DFT results

PET-MAD-S 1.6 (machine-learned potential) predicts that Ge substituting for In (6-fold site) in Ba2In2O5 (Ima2) (1 in 8) has an energy of substitution of 0.57 eV.
HSE03 gives the Ta10W (001) surface (C2/m) (t_film = 18.5 Å) (remark: doubtful: it includes the strain energy of another functional's geometry) a specific surface energy of 2.99 J m⁻².
hybrid DFT (HSE06) gives Sc2Pt4AlSi3 (P-4m2) an electronic density of states near the Fermi level (within about 0.4 eV) of 0.387 states/eV per atom.
PBEsol+DMFT gives CrPt2Ni (I-4m2) a largest long-lived d-shell local moment in the paramagnetic state of 2.483 μ_B and a max. instantaneous d moment of 3.066 μ_B.
MACE-MPA-0 (machine-learned potential) predicts that La2InGe2 (P4/mbm) has a ΔE_f of -0.78 eV per atom.
DFT (PBEsol) predicts that a neutral iron antisite on the iridium site (Fe_Ir) in NbFeIr2 (P4/mmm) (simulation box of 32 atoms) (remark: doubtful) has an electronic density of states near the Fermi level (within about 0.4 eV) of 0.798 states/eV per atom, a spin polarization P close to the Fermi level of -26.38 %, a M_tot per cell of 8.104 μ_B and a largest local spin magnetic moment μ_spin of 1.418 μ_B.
DD-RSH-CAM gives a neutral native sulfur interstitial (S_i) in 2H-chromium disulfide (simulation box of 24 atoms) a calculated E_gap (HOMO-LUMO) of 0.160 eV.
DFT (r2SCAN) predicts that substitutional tin on the antimony site (Sn_Sb) (site 4 of 4) in Ga5Al2Sb7 (I-4m2) (7.14% Sn doping) has a calculated largest energy gap near the Fermi level of 0.567 eV and a calculated E_gap (HOMO-LUMO) of 0.000 eV.
PET-OMAD-S (machine-learned potential) gives the LaIrGe2 (001) surface (Cmcm) (t_film = 8.7 Å) a specific surface energy of 1.00 J m⁻².
HISS gives the (101) surface of YNi2Zn4 (I4/mmm) (11.7 Å film) an electronic density of states near the Fermi level (within about 0.2 eV) of 0.426 states/eV per atom.
DFT (PBEsol) gives the TiTa2Mo6 (10-10) surface (P-31m) (t_film = 13.3 Å) an electronic density of states near the Fermi level (within about 0.2 eV) of 0.822 states/eV per atom.
DFT (r2SCAN) predicts that the (010) surface of Y2ScGaN4 (C2/m) (6.5 Å film) has an IP of 3.35 eV.
hybrid DFT (HSE06) predicts that the InNiSb (110) surface (F-43m) (t_film = 10.9 Å) (remark: doubtful: it includes the strain energy of another functional's geometry) has a specific surface energy of 0.67 J m⁻².
DFT (PBEsol) predicts that substitutional tantalum on the titanium site (Ta_Ti) (12-fold site) in Ti6Ga2C (P4/mmm) (1/24 substitution) has an electronic density of states near the Fermi level (within about 0.4 eV) of 0.989 states/eV per atom.
HISS gives the Sc2NO (001) surface (C2/c) (t_film = 8.9 Å) a work function of 1.80 eV.
DFT (r2SCAN) gives a thin (100)-oriented layer of Na2Tl3Br5 (thickness t ≈ 13 Å (ordered-cell indices), Ag substitution at the outermost Tl sites) a calculated E_g of 3.18 eV.
HSE06+D3(BJ) predicts that a two-dimensional crystal of Bi2Sb4Se3Te6 (Cm) (1 layer thick) (remark: doubtful) has an IP of 5.41 eV.
HLE17 predicts that ordered Ca2Si0.5Ge0.5O4 (Cmmm) has an electron effective mass m* of 0.58 m_0.
DFT (LDA) gives PdSnSe4 (P2/m) an electronic density of states near the Fermi level (within about 0.2 eV) of 0.175 states/eV per atom.
hybrid DFT (HSE06) gives substitutional cerium on the lanthanum site (Ce_La) in BaLa2ZnS5 (I4/mcm) (1/8 substitution) (remark: doubtful) a calculated largest energy gap near the Fermi level of 2.098 eV.
DFT (r2SCAN) predicts that the MgPd5Ag4 (110) surface (P4/mmm) (t_film = 6.7 Å) (remark: doubtful: the cells may differ in a second way, such as a distortion that only some of them made, so their differences needn't come from the stated change) has a specific surface energy of 1.27 J m⁻².
HSE12s predicts that the (10-10) surface of NaTl2CrCl6 (P-3m1) (17.9 Å film) has a calculated E_g of 4.15 eV.
DFT (PBEsol) predicts that Ba2CuGa3Ge4 (P-4m2) has an electronic density of states near the Fermi level (within about 0.4 eV) of 0.332 states/eV per atom.
DFT (PBEsol) gives MnFePtAl3 (I4/mmm) a calculated density of 8.509 g cm⁻³, a ⟨d_NN⟩ of 2.511 Å, a lattice parameter a of 4.182 Å, a lattice parameter c of 17.26 Å, an average distance d_avg from Fe to the 14 nearest atoms of 2.674 Å and an average distance d_avg from Mn to the 14 nearest atoms of 2.675 Å.